Calculated properties

α-quartz GeO2, Y-Si pair (Y(Ge)–Si(Ge)), charge -1, C1 symmetry, local vibrational mode: the 2nd highest of 7, in a phonon gap by DFT (r2SCAN) (remark: the structure may be metastable in r2SCAN) -> fraction of the mode's kinetic energy localized on the defect's Si atom 0.27, fraction of the mode's kinetic energy on one O atom 1.65 Å from the defect Si atom 0.27, KE(O)/KE(mode) for O at 1.64 Å from defect Si (higher ratio of 2 such atoms) 0.21, fraction of the mode's kinetic energy on a nearby Ge atom 0.07, kinetic energy distribution (KED) fraction for the more weakly contributing of 2 O atoms located 1.64 Å from the defect Si 0.06, angle of the mode eigenvector to the crystallographic c axis at the defect's silicon atom 60 °
HCl-modified H:Si0.5Ge0.5(100)-(2×1) (4.9 added HCl/nm², originally one H per dimer atom), recoil ejection of Cl from the surface, kick along the outward normal to the Cl atom, which has 1 Cl-Si bond to the surface and is outermost, 1.22 nm² cell at 0 K, one trajectory after a recoil of 4.294 eV, the departing fragment being the kicked atoms with any ligands that hung on them, less any that have broken away by r2SCAN molecular dynamics -> vertical rise of the escaping fragment at 10.64 fs 0.50 angstrom, vertical rise of the escaping fragment at 23.37 fs 1.02 angstrom, vertical rise of the escaping fragment at 38.77 fs 1.51 angstrom, vertical rise of the escaping fragment at 80.57 fs 2.01 angstrom, vertical rise of the escaping fragment at 131.17 fs 2.50 angstrom
the reaction MoH2Cp2* → MoHCp2* + H* on Mo(110) precovered with 10.3 CO per nm², 1.75 nm² cell by RPBE//rev-vdW-DF2 -> E_TS(covered) − E_TS(clean), both relative to the gas phase 5.13 eV
Ru2Si [Pnma], off-center N on Si's site by LAK + defect scattering theory (remark: not checked against measurements) -> orientationally averaged specific residual resistivity (dilute limit) 30.1 μΩ cm per at.%
zinc-blende AlAs [F-43m], vacancy-Be pair (V(As)–Be(Al)), charge 0, C3v symmetry, atom: the defect's Be, with 3 As as neighbours by DFT (r2SCAN) -> on-site force constant along the stiffest axis (all other atoms fixed) 9.34 eV/Å², self-force constant along the middle principal axis with the rest of the lattice frozen 9.34 eV/Å², on-site IFC (softest axis, other atoms fixed) 2.77 eV/Å²
one Zr adatom at the A step of Os(0001), the step with a square microfacet by DFT-PBEsol (remark: the same calculation in r2SCAN+rVV10 missed its lab check on metal adatoms) -> adsorption energy of the adatom attached to the step from the lower terrace, free-atom reference (negative = bound) -9.113 eV
Br-passivated 2×1 Si(100) surface with each dimer atom capped by a single Br, one impact of a neutral 25 eV F atom, perpendicular incidence, path 0.93 Å from Br lying 2.1 Å above the top and 0.70 Å from Si lying at the top itself, slab temperature 0 K, depths referenced to the highest host atom, positive downward by r2SCAN molecular dynamics (remark: one trajectory, not a mean) -> distance from the impinging particle to its closest neighbor after 0.6 fs of simulation time 3.39 angstrom, distance from the impinging particle to its closest neighbor after 4.5 fs of simulation time 2.79 angstrom, distance from the impinging particle to its closest neighbor after 8.4 fs of simulation time 2.21 angstrom, distance from the impinging particle to its closest neighbor after 12.3 fs of simulation time 1.66 angstrom, distance from the impinging particle to its closest neighbor after 16.6 fs of simulation time 1.28 angstrom, distance from the impinging particle to its closest neighbor after 21.6 fs of simulation time 1.60 angstrom
the reaction AlH(acac)* → AlH* + acac* on Al-terminated NiAl(100), acac: acetylacetonate by r2SCAN+rVV10//rev-vdW-DF2 (remark: this method puts whole depositions too far uphill) -> Δ_rE for separately adsorbed species -0.02 eV
Hf1 O4 Zr1 [Cmmm], Ag-for-Zr substitution by DFT (r2SCAN) (remark: the spin is unsure) -> Ag site-projected magnetic moment inside the PAW augmentation sphere, defect charge -1 0.78 Bohr magnetons, Ag site-projected magnetic moment inside the PAW augmentation sphere, defect charge -2 0.52 Bohr magnetons
added Ag atom in a-Ga2O3, net charge +2, mean of per-cell minimum-energy sites by DFT (r2SCAN) (remark: a learned potential made the glass) -> Bader effective charge of Ag, positive for electron loss 0.94 e, M_tot 1 Bohr magnetons
3C-GaP, Hg-for-Ga substitution, charge 0, spin 1/2, about Cs symmetry, nucleus: Ga with 4 P at 2.33 to 2.37 Å, 2.33 Å from the atom with the most spin by r2SCAN on HSE06 geometries (remark: probably depends on the cell's size; sensitive to the k-mesh; the isotropic part lacks core polarization; in a test radical the isotropic part was over 25% off the all-electron value) -> isotropic hyperfine parameter a(⁶⁹Ga) -25.1 MHz, ⁶⁹Ga anisotropic hyperfine parameter b (A∥ = a + 2b) -1.09 MHz
monoclinic ZrO2, H-Cl pair (H(i)–Cl(O)), charge +1, spin 1/2, on the O site with 3 Zr at a mean 2.09 Å, about C1 symmetry, nucleus: Cl with 3 Zr at 2.44 to 2.64 Å and 4 O at 2.65 to 2.81 Å, part of the defect, 2.44 Å from the atom with the most spin by hybrid DFT (HSE06) (remark: this charge is never the stable one) -> quadrupolar coupling constant C_Q of chlorine-35 10.5 MHz, asymmetry parameter η 0.62, local spin population from Voronoi analysis 0.021 electrons, p contribution to the site's PAW-sphere spin magnetisation -0.003 electrons, d contribution to the site's PAW-sphere spin magnetisation 0.006 electrons